- PtAs [P63/mmc]: DFT-r2SCAN G-modulus 23 GPa, elastic modulus (E) 65 GPa
- ordered Sr₀.₅Ca₀.₅P [P6̄2m]: DFT-r2SCAN G-modulus 28 GPa, elastic modulus (E) 72 GPa
- WRe₂B [Cmcm]: DFT-r2SCAN G-modulus 193 GPa, elastic modulus (E) 495 GPa
- AgIn5Te8 [P-42m]: r²SCAN+rVV10 G-modulus 14 GPa, elastic modulus (E) 37 GPa
- LiCaAl₃N₄ [I4₁/a]: DFT-r2SCAN G-modulus 86 GPa, elastic modulus (E) 212 GPa
- Mg₇Ag₂ [P3̄m1]: DFT-r2SCAN G-modulus 21 GPa, elastic modulus (E) 56 GPa
- Li₂BaPb₃ [P6/mmm]: DFT-PBEsol G-modulus 17 GPa, elastic modulus (E) 43 GPa
- IrGeAs [Pmn2₁]: r²SCAN+rVV10 G-modulus 115 GPa, elastic modulus (E) 282 GPa
- C-type La₂O₃: r²SCAN+rVV10 G-modulus 42 GPa, elastic modulus (E) 113 GPa
- In₃Si₂₃ [Pm3̄n]: DFT-r2SCAN G-modulus 52 GPa, elastic modulus (E) 130 GPa
- CsNiCrF₆ [Imma]: r²SCAN+U G-modulus 35 GPa, elastic modulus (E) 89 GPa
- Sc₂InS [P6₃/mmc]: r²SCAN+rVV10 G-modulus 52 GPa, elastic modulus (E) 129 GPa
- LaB2C2 [P4/mbm]: DFT-r2SCAN G-modulus 120 GPa, elastic modulus (E) 292 GPa
- perovskite GdCrO₃: r²SCAN+U G-modulus 102 GPa, elastic modulus (E) 262 GPa
- Na2Mg3F8 [Cmcm]: r²SCAN+rVV10 G-modulus 43 GPa, elastic modulus (E) 108 GPa
- SrCo₂(AsO₄)₂ [P3̄]: r²SCAN+U G-modulus 20 GPa, elastic modulus (E) 56 GPa